Computed values

WFe6Ir [P4/mmm]
functional: WC
magnetic moment: 1.62 μB/atom

CoZn [Pmmn]
functional: SCAN+rVV10
remark: doubtful: it relaxed to a cell whose proportions differ from the given one's by over 8%
magnetic moment: 0.70 μB/atom

RuAg$_{2}$Cu$_{3}$ [P3m1, No. 156]
functional: TPSS
magnetic moment: 0.13 μB/atom

Co$_{3}$AuSn$_{2}$ [P$\bar{3}$m1, No. 164], ferromagnetically ordered
functional: GGA-PBEsol
magnetic moment: 0.29 μB/atom

Pr$_{2}$S$_{2}$Te [I4/mmm, No. 139]
functional: r²SCAN+SOC
magnetic moment: 0.80 μB/atom

Ni$_{2}$Co$_{3}$Ge [P$\bar{3}$m1, No. 164]
functional: SCAN
magnetic moment: 1.04 μB/atom

Bi2FeScO6 [P4/mmm], on the lattice of Bi2FeAlO6
functional: DFT-LDA
magnetic moment: 0.13 μB/atom

Ru$_{3}$CoPtNi [P4mm, No. 99], constrained to the Fe$_{3}$CoPtNi lattice
functional: GGA-PBEsol
magnetic moment: 0.22 μB/atom

SrMn2Al9 [P6/mmm]
functional: GGA-PBE
magnetic moment: 0.25 μB/atom

FePdB$_{2}$ [Imma, No. 74], antiferromagnetic order between adjacent (100) planes
functional: GGA-PBEsol
magnetic moment: 0.00 μB/atom

α-plutonium disilicide
functional: v2-sregTM
remark: not the ground state
magnetic moment: 1.81 μB/atom

Ta$_{4}$Co$_{3}$Ir$_{3}$Al$_{6}$ [Fmm2, No. 42], ordering with Fmm2 symmetry, 75% of pairs unlike
functional: MS-B86bl
magnetic moment: 0.31 μB/atom

Na2MnI6 [Fm-3m]
functional: vdW-DF2
magnetic moment: 0.35 μB/atom

Mn2CrB6 [P6/mmm]
functional: GGA-PBEsol
magnetic moment: 0.49 μB/atom

CaTiCl$_{5}$ [C2/c, No. 15]
functional: GGA-PBEsol
magnetic moment: 0.14 μB/atom

U2Cu2In [P4/mbm]
functional: GGA-PBEsol
remark: not the ground state
magnetic moment: 1.11 μB/atom